Computed values

A neutral molybdenum monovacancy (V_Mo) (8-fold site) in orthorhombic TiMo [No. 59] (supercell size: 32 atoms) was studied in GGA-PBEsol, where its electronic density of states near the Fermi level (within about 0.4 eV) equals 1.047 states/eV per atom.
Within optPBE-vdW, hexagonal PbGe5Se6 [No. 189] is found to have an electronic density of states near the Fermi level (within about 0.4 eV) of 0.189 states/eV per atom.